DFT results

formula  system  method  remark  result
reaction Ru(Cp)* → Ru(cyclo[CCHCHCHCH])* + H* on Ru/Si-terminated CsCl-type RuSi(110)  -  harmonic transition-state theory on r2SCAN+rVV10//rev-vdW-DF2  the same calculation in rev-vdW-DF2 missed its lab check on barriers  log₁₀ of the forward rate constant kf (s⁻¹) at 200 °C -2.8; log₁₀ of the forward rate constant kf (s⁻¹) at 300 °C -0.2; log₁₀ of the forward rate constant kf (s⁻¹) at 400 °C 1.6; log10 of the reverse rate coefficient in s⁻¹ per surface site at 300 °C, for unit coverages of the reacting species 5.9
decomposition of adsorbed CC(O)O to adsorbed CO2 and adsorbed atomic carbon on the Mo(321) surface  -  harmonic transition-state theory on rev-vdW-DF2  this method missed its lab check on barriers; the saddle has no imaginary mode on a rigid slab; the barrier may be too low, as DFT didn't follow the whole path  log₁₀ of the forward rate constant kf (s⁻¹) at 200 °C 3.3; log₁₀ of the forward rate constant kf (s⁻¹) at 300 °C 5.0; log₁₀ of the forward rate constant kf (s⁻¹) at 400 °C 6.2; log10 of the reverse rate coefficient in s⁻¹ per surface site at 300 °C, for unit coverages of the reacting species 4.7
CH3NH2* → CH2NH2* + H* on Co/Si-terminated CoSi(100)  -  harmonic transition-state theory on RPBE//rev-vdW-DF2  -  log₁₀ of the forward rate constant kf (s⁻¹) at 200 °C 0.5; log₁₀ of the forward rate constant kf (s⁻¹) at 300 °C 2.5; log₁₀ of the forward rate constant kf (s⁻¹) at 400 °C 3.9; log10 of the reverse rate coefficient in s⁻¹ per surface site at 300 °C, for unit coverages of the reacting species 7.2; log10 of the reactive uptake coefficient per gas-surface collision at T = 300 °C -7.9
Langmuir–Hinshelwood step cyclo[C(CC)CCC(CH2)CHCH](a) + O(a) → cyclo[C(CC)CCC(CH)CHCH](a) + OH(a) over Ru(10-15)  -  harmonic transition-state theory on optB88-vdW//rev-vdW-DF2  the same calculation in rev-vdW-DF2 missed its lab check on barriers  log10(kf/s⁻¹) at 200 °C, per site at unit coverages -8.3; log10(kf/s⁻¹) at 300 °C, per site at unit coverages -4.5; log10(kf/s⁻¹) at 400 °C, per site at unit coverages -1.9; log10 of the reverse rate coefficient in s⁻¹ per surface site at 300 °C, for unit coverages of the reacting species 1.1
CHNH2* → NH2* + CH* on Ir(111) precovered with 9.7 F atoms/nm²  1.03 nm² surface supercell  harmonic transition-state theory on r2SCAN+rVV10//rev-vdW-DF2  the same calculation in rev-vdW-DF2 missed its lab check on clean surfaces' barriers  log₁₀ of the forward rate constant kf (s⁻¹) at 200 °C -1.4; log₁₀ of the forward rate constant kf (s⁻¹) at 300 °C 1.2; log₁₀ of the forward rate constant kf (s⁻¹) at 400 °C 3.1; log10 of the reverse rate coefficient in s⁻¹ per surface site at 300 °C, for unit coverages of the reacting species 3.6
surface reaction CNH(ads) → NH(ads) + C(ads) on carbon-covered Rh(111) (4.0 C atoms/nm²)  1.01 nm² surface supercell  harmonic transition-state theory on optB88-vdW//rev-vdW-DF2  the same calculation in rev-vdW-DF2 missed its lab check on clean surfaces' barriers; the barrier may be too high, as the path starts above the reactants' lowest state; the layer rearranges into a higher form than its reference, and a lower one may exist  log₁₀ of the forward rate constant kf (s⁻¹) at 200 °C -9.5; log₁₀ of the forward rate constant kf (s⁻¹) at 300 °C -5.8; log₁₀ of the forward rate constant kf (s⁻¹) at 400 °C -3.2
surface reaction CH2* → CH* + H* on the Al-terminated γ-TiAl(110) surface  -  harmonic transition-state theory on r2SCAN+rVV10//rev-vdW-DF2  the same calculation in rev-vdW-DF2 missed its lab check on barriers; the slab's lower magnetic state isn't used  log₁₀ of the forward rate constant kf (s⁻¹) at 200 °C 9.2; log₁₀ of the forward rate constant kf (s⁻¹) at 300 °C 9.9; log₁₀ of the forward rate constant kf (s⁻¹) at 400 °C 10.4; log10 of the reverse rate coefficient in s⁻¹ per surface site at 300 °C, for unit coverages of the reacting species 5.4
MoO(NH2)Cl(ad) → MoO(NH2)(ad) + Cl(ad) on β-Mo2N(001) (Mo/N-terminated)  -  harmonic transition-state theory on RPBE//rev-vdW-DF2  -  log₁₀ of the forward rate constant kf (s⁻¹) at 200 °C 12.3; log₁₀ of the forward rate constant kf (s⁻¹) at 300 °C 12.3; log₁₀ of the forward rate constant kf (s⁻¹) at 400 °C 12.4; log10 of the reverse rate coefficient in s⁻¹ per surface site at 300 °C, for unit coverages of the reacting species 10.3
*CH3NHCH2 → *CH3NHCH + *H over Cu(111)  -  harmonic transition-state theory on RPBE//rev-vdW-DF2  -  log₁₀ of the forward rate constant kf (s⁻¹) at 200 °C 6.0; log₁₀ of the forward rate constant kf (s⁻¹) at 300 °C 7.4; log₁₀ of the forward rate constant kf (s⁻¹) at 400 °C 8.4; log10 of the reverse rate coefficient in s⁻¹ per surface site at 300 °C, for unit coverages of the reacting species 8.0
the reaction Ti(N(CH3)2)3(Cp)* + H* → Ti(N(CH3)2)2(Cp)* + HN(CH3)2* on Si-terminated C54-TiSi2(111)  -  harmonic transition-state theory on r2SCAN+rVV10//rev-vdW-DF2  the same calculation in rev-vdW-DF2 missed its lab check on barriers; the saddle is only one stage's, and another may be higher; DFT didn't follow the whole path  log10(kf/s⁻¹) at 200 °C, per site at unit coverages 4.8; log10(kf/s⁻¹) at 300 °C, per site at unit coverages 6.5; log10(kf/s⁻¹) at 400 °C, per site at unit coverages 7.6; log10 of the reverse rate coefficient in s⁻¹ per surface site at 300 °C, for unit coverages of the reacting species 2.2